Calculated properties

PET-OMat-S (machine-learned potential) predicts that Zn3SbI3 [Pm] has a bulk modulus K of 17 GPa.

HSE06 predicts that Ti2NbMo3 [R-3m] (remark: without LO-TO splitting) has an ω<sub>max</sub>(Γ) of 361 1/cm.

MACE-MPA-0 (machine-learned potential) gives trigonal Sc<sub>6</sub>C (scandium carbide) [#162] a C44 of 16.93 GPa, a Hill-averaged Poisson ratio of 0.276, a longitudinal wave velocity of the polycrystalline aggregate of 5.076 km/s, a polycrystalline transverse sound velocity of 2.822 km/s and a Θ<sub>D</sub> (elastic) of 335.3 K.

HSE06 predicts that monoclinic Cu<sub>2</sub>Cr<sub>2</sub>SbS<sub>6</sub> [#12] (↑↑↓ spin order) has a max. atomic spin moment m<sub>s</sub> of 2.720 μB.

r2SCAN+rVV10 predicts that SiHF3 [P63] (at 8 GPa) (remark: doubtful) has a hole effective mass m<sub>h</sub>* harmonically averaged over directions of 5.316 m_0.

r2SCAN+SOC predicts that rhombohedral intermetallic BaAgCu<sub>2</sub> [#166] has a density of electronic states g(E) within roughly 0.2 eV on either side of the Fermi level of 0.409 states/eV per atom and a mean Fermi velocity ⟨v<sub>F</sub>⟩ of 5.583 10⁵ m/s.

r2SCAN gives orthorhombic Ba<sub>3</sub>Pb<sub>2</sub>Ge<sub>2</sub> (barium lead germanide) [#71] a density ρ of 6.366 g/cm^3, an average distance from each atom to its closest neighbor of 3.157 Å, a unit-cell edge length a of 4.526 Å, a b-axis lattice constant of 5.178 Å, a c-axis lattice parameter of 21.63 Å and an average distance from the Pb site to its 3 nearest neighbors of 2.959 Å.

MACE-MPA-0 (machine-learned potential) gives tetragonal intermetallic NbMnPd<sub>6</sub> [#123] an average volume per atom of 15.5 Å^3/atom.

PBEsol gives rhombohedral Au<sub>4</sub>B (gold boride) [#166] ((0001) biaxial strain, ε = -0.8%) an average volume per atom of 15.9 Å^3/atom.

PBEsol gives monoclinic CrNbMo<sub>2</sub>W<sub>2</sub>C<sub>6</sub> [#8] an average volume per atom of 10.1 Å^3/atom.

WC predicts that tetragonal BaSrFe<sub>2</sub>O<sub>6</sub> (barium strontium iron oxide) [#123] (↑↑↓ spin order) has a calculated band-gap energy of 0.00 eV.

SOGGA predicts that monoclinic RbZn<sub>2</sub>Br<sub>5</sub> (rubidium zinc bromide) [#5] has a ΔE<sub>f</sub> of -1.20 eV atom⁻¹.